With HSE06, we obtain for monoclinic MgGa (C2/m, no. 12) (uniaxial [001] strain of +1.6%) (remark: doubtful: the cells may differ in a second way, such as a distortion that only some of them made, so their differences needn't come from the stated change) an electronic density of states near the Fermi level (within about 0.2 eV) of 0.279 states/eV per atom and an average Fermi velocity of 12.24 10⁵ m/s.

With HSE06, we obtain for tetragonal U2PN2 (I4/mmm, no. 139) an electronic density of states near the Fermi level (within about 0.2 eV) of 0.378 states/eV per atom and a spin polarization ratio near the Fermi energy of 95.15 %.

With rSCAN, we obtain for CsCl-type TiIr an electronic density of states near the Fermi level (within about 0.2 eV) of 1.516 states/eV per atom and an average Fermi velocity of 3.491 10⁵ m/s.

With TASK, we obtain for Dy2IrRu3Si4 (C222) an electronic density of states near the Fermi level (within about 0.2 eV) of 1.168 states/eV per atom, a spin polarization ratio near the Fermi energy of -67.62 % and a largest single-site spin moment (m_max) of 4.691 Bohr magnetons.

With r²SCAN, we obtain for orthorhombic MoCu3 (Pmmn, no. 59) an electronic density of states near the Fermi level (within about 0.2 eV) of 0.798 states/eV per atom.

Calculations on cubic UFe2In (Fm-3m, no. 225) with r²SCAN (remark: doubtful) yield an electronic density of states near the Fermi level (within about 0.2 eV) of 1.981 states/eV per atom, an average Fermi velocity of 1.693 10⁵ m/s, a spin polarization ratio near the Fermi energy of -61.10 % and a largest single-site spin moment (m_max) of 2.665 Bohr magnetons.

With MS-B86bl, we obtain for TaPt2Pd (Pmmn) (+1.6% biaxial strain in the (001) plane, other dimensions held) an electronic density of states near the Fermi level (within about 0.2 eV) of 0.462 states/eV per atom.

Calculations on tetragonal Ti2Nb3Ru5 (P4/mmm, no. 123) with vdW-DF3-opt1 yield an electronic density of states near the Fermi level (within about 0.2 eV) of 0.932 states/eV per atom.

Calculations on orthorhombic SrPd2In (Pmmn, no. 59) with TASK yield an electronic density of states near the Fermi level (within about 0.2 eV) of 0.312 states/eV per atom.

With r²SCAN, we obtain for monoclinic Co3Ru2Cu2 (C2/m, no. 12) (lattice fixed to that of Co3Ni2Cu2) an electronic density of states near the Fermi level (within about 0.2 eV) of 0.876 states/eV per atom, a spin polarization ratio near the Fermi energy of -18.14 % and a largest single-site spin moment (m_max) of 1.813 Bohr magnetons.

With PBEsol, we obtain for Pt5Ag (P4/mmm) (-0.8% biaxial strain in the (100) plane) an electronic density of states near the Fermi level (within about 0.2 eV) of 1.403 states/eV per atom, an energy difference ΔE with respect to the unstrained lattice of 2.002 meV atom⁻¹ and a direction-averaged in-plane stress σip (positive for tension) of -2.715 GPa.

With BEEF-vdW, we obtain for Y2Sc2BiSe3 (Cmmm) (on the lattice of Y2Sc2BiTe3) an electronic density of states near the Fermi level (within about 0.2 eV) of 0.669 states/eV per atom.